[r2SCAN] ordered Sr₀.₅Ca₀.₅TeO₃ [P2₁/c]: ρ_calc = 4.90 g/cc, formation energy ΔEcp relative to the most competing phases = 32 meV per atom
[r2SCAN] AcRhSi [P4/nmm]: ρ_calc = 7.94 g/cc, formation energy ΔEcp relative to the most competing phases = 94 meV per atom, atomization energy per atom = 5.47 eV atom⁻¹, total density of states (TDOS) at EF = 0.29 per eV per atom
[r2SCAN] ordered Ba₀.₅Sr₀.₅ZnO₂ [Amm2]: ρ_calc = 5.95 g/cc, formation energy ΔEcp relative to the most competing phases = 15 meV per atom, atomization energy per atom = 4.54 eV atom⁻¹
[BEEF-vdW] InCa₃As₃ [Cm]: ρ_calc = 4.05 g/cc, total density of states (TDOS) at EF = 0.00 per eV per atom
[r2SCAN] monoclinic barium bismuth oxide [C2/m]: ρ_calc = 7.90 g/cc, atomization energy per atom = 4.56 eV atom⁻¹ [experimental value: BaBiO3 (orthorhombic): density = 7.88 g/cm³]
[PBEsol] SnNb₄HfC₄ [R3m]: ρ_calc = 9.07 g/cc, total density of states (TDOS) at EF = 0.49 per eV per atom
[r2SCAN] ordered AgTa₀.₅Nb₀.₅O₃ [R3]: ρ_calc = 7.98 g/cc, formation energy ΔEcp relative to the most competing phases = 14 meV per atom, atomization energy per atom = 5.87 eV atom⁻¹
[r2SCAN+U] NiK₂F₅ [P2₁2₁2₁]: ρ_calc = 3.38 g/cc, formation energy ΔEcp relative to the most competing phases = 11 meV per atom
[PBEsol] Ru₃Hf₃GeAs₂ [P6̄2m]: ρ_calc = 12.37 g/cc, total density of states (TDOS) at EF = 0.51 per eV per atom
[r2SCAN] GaBaH₅ [P6₃mc]: ρ_calc = 3.63 g/cc, atomization energy per atom = 2.62 eV atom⁻¹
[r2SCAN+rVV10] SnHg₂F₆ [C2/m]: ρ_calc = 7.29 g/cc, formation energy ΔEcp relative to the most competing phases = 45 meV per atom, atomization energy per atom = 3.25 eV atom⁻¹
[r2SCAN] MgCd(SeCN)4 [P-1]: ρ_calc = 3.14 g/cc, formation energy ΔEcp relative to the most competing phases = 353 meV per atom, atomization energy per atom = 4.44 eV atom⁻¹
[r2SCAN] RhMo₃ [Pm3̄n]: ρ_calc = 10.67 g/cc, formation energy ΔEcp relative to the most competing phases = 111 meV per atom, atomization energy per atom = 5.57 eV atom⁻¹, total density of states (TDOS) at EF = 1.31 per eV per atom
[r2SCAN] CeIr [Cmcm]: ρ_calc = 12.64 g/cc, formation energy ΔEcp relative to the most competing phases = -73 meV per atom, atomization energy per atom = 6.41 eV atom⁻¹, total density of states (TDOS) at EF = 1.11 per eV per atom
[r2SCAN+rVV10] SiC [P-6m2]: ρ_calc = 3.18 g/cc, atomization energy per atom = 6.48 eV atom⁻¹ [experimental value: SiC (4H, P63mc): density = 3.21 g/cm³; SiC (β (cubic), F-43m): cohesive energy = 6.34 eV per atom]
[r2SCAN] ReCa₂H₆ [Fm3̄m]: ρ_calc = 4.61 g/cc, formation energy ΔEcp relative to the most competing phases = 12 meV per atom, atomization energy per atom = 3.32 eV atom⁻¹, total density of states (TDOS) at EF = 0.84 per eV per atom
[r2SCAN] AuPdLi₂ [Fm3̄m]: ρ_calc = 9.67 g/cc, formation energy ΔEcp relative to the most competing phases = 13 meV per atom, atomization energy per atom = 3.15 eV atom⁻¹, total density of states (TDOS) at EF = 0.22 per eV per atom
[r2SCAN] CuAu-type copper indium disulfide: ρ_calc = 4.74 g/cc, formation energy ΔEcp relative to the most competing phases = -42 meV per atom, atomization energy per atom = 3.69 eV atom⁻¹ [experimental value: CuInS2 (chalcopyrite, I-42d): density = 4.74 g/cm³ (298 K)]
[r2SCAN+rVV10] SnPb₅Na₂ [P4/mmm]: ρ_calc = 8.84 g/cc, formation energy ΔEcp relative to the most competing phases = 12 meV per atom, atomization energy per atom = 2.79 eV atom⁻¹, total density of states (TDOS) at EF = 0.60 per eV per atom
[r2SCAN+rVV10] antiperovskite lithium oxide chloride: ρ_calc = 2.13 g/cc, formation energy ΔEcp relative to the most competing phases = 24 meV per atom, atomization energy per atom = 3.83 eV atom⁻¹
[r2SCAN] Cd₂CsSb₂ [I4/mmm]: ρ_calc = 5.71 g/cc, atomization energy per atom = 1.94 eV atom⁻¹, total density of states (TDOS) at EF = 0.343 per eV per atom
[r2SCAN+rVV10] SnPo [Fm3̄m]: ρ_calc = 8.07 g/cc, atomization energy per atom = 3.10 eV atom⁻¹, total density of states (TDOS) at EF = 0.015 per eV per atom
[r2SCAN] In₂CoHf₆ [P6̄2m]: ρ_calc = 12.09 g/cc, formation energy ΔEcp relative to the most competing phases = 0 meV per atom, atomization energy per atom = 5.55 eV atom⁻¹, total density of states (TDOS) at EF = 1.00 per eV per atom
[r2SCAN] VCuLi₂S₄ [P4̄2m]: ρ_calc = 2.26 g/cc, formation energy ΔEcp relative to the most competing phases = -2 meV per atom, atomization energy per atom = 4.03 eV atom⁻¹
[r2SCAN+D4] PNCl₂ (phosphonitrile chloride) [I4̄2d]: ρ_calc = 2.11 g/cc, formation energy ΔEcp relative to the most competing phases = 12 meV per atom [experimental value: PNCl2 (Pnma): density = 1.98 g/cm³ (cyclic trimer)]
[r2SCAN] ThP₂O₇ (thorium diphosphate) [P2₁2₁2₁]: ρ_calc = 3.87 g/cc, formation energy ΔEcp relative to the most competing phases = 12 meV per atom, atomization energy per atom = 6.23 eV atom⁻¹ [experimental value: ThP2O7 (α, cubic, Pa-3): density = 4.06 g/cm³ (powder)]
[r2SCAN] glaserite-type rubidium lutetium double phosphate: ρ_calc = 4.63 g/cc, formation energy ΔEcp relative to the most competing phases = -39 meV per atom, atomization energy per atom = 5.36 eV atom⁻¹
[r2SCAN] Ba₇Ga₂P₆O₂₄ [R3]: ρ_calc = 4.44 g/cc, formation energy ΔEcp relative to the most competing phases = 25 meV per atom, atomization energy per atom = 5.69 eV atom⁻¹
[r2SCAN+rVV10] AcBrF₂ [R3̄m]: ρ_calc = 6.60 g/cc, formation energy ΔEcp relative to the most competing phases = -12 meV per atom, atomization energy per atom = 5.67 eV atom⁻¹
[r2SCAN] half-Heusler ScPdSb [F-43m]: ρ_calc = 7.11 g/cc, formation energy ΔEcp relative to the most competing phases = -202 meV per atom, atomization energy per atom = 4.70 eV atom⁻¹
[r2SCAN] Al₂Sc₃C₂O₂N [R3̄m]: ρ_calc = 3.71 g/cc, formation energy ΔEcp relative to the most competing phases = 35 meV per atom, atomization energy per atom = 6.44 eV atom⁻¹
[r2SCAN] RhZrSb [Pnma]: ρ_calc = 9.15 g/cc, formation energy ΔEcp relative to the most competing phases = 235 meV per atom, atomization energy per atom = 5.46 eV atom⁻¹, total density of states (TDOS) at EF = 0.08 per eV per atom